Calculated properties

When Sr3Ag2Ga7 (space group R-3m, No. 166) is calculated with r2SCAN meta-GGA, the occupation n_4d per Ag atom is 9.8, the barycentre of the filled part of the Ag 4d band referenced to the Fermi energy is -5.30 eV, the occupation n_4s per Ga atom is 1.3, the barycentre of the filled part of the Ga 4s band referenced to the Fermi energy is -6.05 eV, the occupation n_4p per Ga atom is 2.4 and the barycentre of the filled part of the Ga 4p band referenced to the Fermi energy is -2.79 eV.
When Na5LaMo4O16 (space group I41/a, No. 88) is calculated with r2SCAN meta-GGA, the heat of formation is -2.42 eV/atom.
When PaICl (space group C2/m, No. 12) is calculated with r²SCAN+rVV10, the hole DOS mass m_dh is 5.9 mₑ, the N_V (300 K) is 3.6e+20 per cm³ and the valence-band separation E_v1 − E_v2 within the VBM spin channel is 0.00 eV.
We ran r2SCAN meta-GGA on Sc13Sn2 (space group P-1) and found that its N_3d(E_F) of Sc in states/(eV·Sc atom) is 1.02, its N_5s(E_F) of Sn in states/(eV·Sn atom) is 0.012 and its N_5p(E_F) of Sn in states/(eV·Sn atom) is 0.19.